Simulation summary

formula, case, theory, remark, result
the Σ11 (113)[1-10] symmetric tilt grain boundary in fcc Ir, "pulled along its normal at 0 K with the lateral lattice held, 22-site bicrystal 2.7 Å across at its narrowest with boundaries 13 Å apart, 450 eV cutoff, strain counted from the clean bicrystal's length, tension positive", r2SCAN, -, normal traction at 0% strain 0.3 GPa; normal traction at 3% strain 17.4 GPa; normal traction at 6% strain 30.0 GPa; normal traction at 7.5% strain 34.7 GPa; normal traction at 8.25% strain 36.6 GPa
Σ5 (310)[001] symmetric tilt grain boundary in bcc Mo, "extension normal to the interface at 0 K, in-plane cell vectors frozen, 52-site bicrystal, minimum width 5.2 Å, interfaces 13 Å apart, 450 eV kinetic energy cutoff, strain relative to the solute-free bicrystal length, tensile stress positive", RPBE, not fully relaxed, normal traction at 11.25% strain 18.4 GPa; normal traction at 12% strain 16.3 GPa
P interstitial at the Σ9 [1-10](114) symmetrical tilt boundary in bcc W, "areal density of 1 P per 0.21 nm² of interface, extension normal to the interface at 0 K, in-plane cell vectors frozen, 34-site bicrystal, minimum width 4.5 Å, interfaces 13 Å apart, strain relative to the P-free bicrystal length, tensile stress positive", PBEsol, not fully relaxed, normal traction at 15% strain 17.8 GPa
Σ = 5 (210) symmetric tilt boundary about [001] in fcc aluminum decorated with substitutional bismuth, "areal density of 1 Bi per 0.18 nm² of interface, extension normal to the interface at 0 K, in-plane cell vectors frozen, 32-site bicrystal, minimum width 4.0 Å, interfaces 15 Å apart, strain relative to the Bi-free bicrystal length, tensile stress positive", PBEsol, -, normal traction at 0% strain -5.7 GPa; normal traction at 3% strain -1.9 GPa; normal traction at 6% strain 1.4 GPa; normal traction at 9% strain 3.6 GPa; normal traction at 12% strain 5.1 GPa; normal traction at 15% strain 6.3 GPa
Σ = 5 (310) symmetric tilt boundary about [001] in fcc copper decorated with substitutional lead, "areal density of 1 Pb per 0.20 nm² of interface, extension normal to the interface at 0 K, in-plane cell vectors frozen, 40-site bicrystal, minimum width 3.6 Å, interfaces 12 Å apart, strain relative to the Pb-free bicrystal length, tensile stress positive", r2SCAN, -, normal traction at 15.75% strain 10.1 GPa; normal traction at 16.5% strain 10.1 GPa; normal traction at 18% strain 10.2 GPa
Zr substituting for Ni at the Σ9 (221)[1-10] symmetric tilt grain boundary in CsCl-type NiAl, "areal density of 1 Zr per 0.25 nm² of interface, extension normal to the interface at 0 K, in-plane cell vectors frozen, 56-site bicrystal, minimum width 4.0 Å, interfaces 14 Å apart, strain relative to the Zr-free bicrystal length, tensile stress positive", PBEsol, a lower structure of the boundary may exist, normal traction at 0% strain -8.8 GPa; normal traction at 3% strain -0.7 GPa; normal traction at 6% strain 5.8 GPa; normal traction at 9% strain 10.4 GPa
(10-12)[1-210] symmetric tilt grain boundary in hcp Ru, "extension normal to the interface at 0 K, in-plane cell vectors frozen, 32-site bicrystal, minimum width 2.7 Å, interfaces 13 Å apart, 450 eV kinetic energy cutoff, strain relative to the solute-free bicrystal length, tensile stress positive", r2SCAN, -, normal traction at 0% strain 0.0 GPa; normal traction at 3% strain 14.0 GPa; normal traction at 6% strain 24.5 GPa; normal traction at 9% strain 32.1 GPa; normal traction at 12% strain 36.7 GPa; normal traction at 12.75% strain 37.2 GPa
Tl substituting for Au at the Σ7 (321)[-111] symmetric tilt grain boundary in fcc Au, "areal density of 1 Tl per 0.32 nm² of interface, extension normal to the interface at 0 K, in-plane cell vectors frozen, 44-site bicrystal, minimum width 5.1 Å, interfaces 12 Å apart, strain relative to the Tl-free bicrystal length, tensile stress positive", r2SCAN, "a rearranged structure's, as it has already given way in part", normal traction at 9% strain 4.7 GPa; normal traction at 12% strain 6.4 GPa; normal traction at 13.5% strain 6.8 GPa; normal traction at 14.25% strain 5.7 GPa
perfect crystal of fcc Rh, "tensile test along the (111) normal at 0 K with fixed in-plane lattice parameters and no shear, slip prevented by using the smallest cell, tension taken as positive", r2SCAN, -, normal traction at 18% strain 40.8 GPa; normal traction at 21% strain 41.0 GPa; normal traction at 21.75% strain 40.9 GPa; normal traction at 22.5% strain 40.8 GPa; normal traction at 24% strain 40.4 GPa; normal traction at 27% strain 39.1 GPa
Σ = 5 (310) symmetric tilt boundary about [001] in fcc silver decorated with substitutional gallium, "areal density of 1 Ga per 0.27 nm² of interface, extension normal to the interface at 0 K, in-plane cell vectors frozen, 40-site bicrystal, minimum width 4.1 Å, interfaces 13 Å apart, strain relative to the Ga-free bicrystal length, tensile stress positive", r2SCAN, not fully relaxed, normal traction at 14.25% strain 6.1 GPa; normal traction at 15% strain 6.3 GPa